Task: estimate the r2SCAN meta-GGA result for Sr₁₆BiSc₁₅O₄₀ (No. 8).
Answer: ρ 4.59 g/cm^3, ΔE vs. competing phases 87 meV/atom and crystal binding energy relative to isolated atoms 6.16 eV/atom

Task: estimate the r2SCAN meta-GGA result for WC-type HfS.
Answer: ρ 10.22 g/cm^3, ΔE vs. competing phases -153 meV/atom, crystal binding energy relative to isolated atoms 6.39 eV/atom and electronic density of states at the Fermi level N(E_F) 0.06 per eV per atom

Q: What does r²SCAN+rVV10 give for La₂Mg₇ (No. 164)?
A: The ρ is 3.18 g/cm^3, the ΔE vs. competing phases is 36 meV/atom, the crystal binding energy relative to isolated atoms is 2.45 eV/atom and the electronic density of states at the Fermi level N(E_F) is 0.34 per eV per atom.

Q: What does r²SCAN+rVV10 give for rock salt ScSe (No. 225)?
A: The ρ is 5.11 g/cm^3, the crystal binding energy relative to isolated atoms is 5.29 eV/atom and the electronic density of states at the Fermi level N(E_F) is 0.585 per eV per atom.

Q: What does r²SCAN+rVV10 give for NaSr2Ta3O9 (P-3m1)?
A: The ρ is 7.69 g/cm^3, the ΔE vs. competing phases is 25 meV/atom, the crystal binding energy relative to isolated atoms is 6.84 eV/atom and the electronic density of states at the Fermi level N(E_F) is 0.19 per eV per atom.

Task: estimate the r²SCAN+rVV10 result for Cu2HfSe3 (C2/m).
Answer: ρ 7.35 g/cm^3, ΔE vs. competing phases -1 meV/atom and crystal binding energy relative to isolated atoms 4.69 eV/atom

Task: estimate the r2SCAN meta-GGA result for ScMnPt₂ (No. 123).
Answer: ρ 12.76 g/cm^3, ΔE vs. competing phases -8 meV/atom, crystal binding energy relative to isolated atoms 5.69 eV/atom and electronic density of states at the Fermi level N(E_F) 0.30 per eV per atom

Task: estimate the r²SCAN+rVV10 result for Zr₂Pd (No. 140).
Answer: ρ 8.01 g/cm^3, ΔE vs. competing phases 14 meV/atom, crystal binding energy relative to isolated atoms 5.94 eV/atom and electronic density of states at the Fermi level N(E_F) 1.03 per eV per atom
In experiments on Zr2Pd (amorphous), the density is 7.97 g/cm³ (melt-spun metallic glass, nominal composition).

Q: What does r²SCAN+rVV10 give for CaPbCl₄ (No. 12)?
A: The ρ is 3.69 g/cm^3, the ΔE vs. competing phases is 65 meV/atom and the crystal binding energy relative to isolated atoms is 3.83 eV/atom.

Task: estimate the r2SCAN meta-GGA result for Ag₁₃Zn₂ (No. 2).
Answer: ρ 9.86 g/cm^3, ΔE vs. competing phases 48 meV/atom, crystal binding energy relative to isolated atoms 2.65 eV/atom and electronic density of states at the Fermi level N(E_F) 0.28 per eV per atom

Task: estimate the r2SCAN meta-GGA result for Wadsley–Roth Nb₉VO₂₅.
Answer: ρ 4.49 g/cm^3, ΔE vs. competing phases -8 meV/atom and crystal binding energy relative to isolated atoms 6.68 eV/atom

Q: What does optB86b-vdW give for Sn2Te2Se (R-3m)?
A: The ρ is 6.41 g/cm^3, the ΔE vs. competing phases is 36 meV/atom and the electronic density of states at the Fermi level N(E_F) is 0.42 per eV per atom.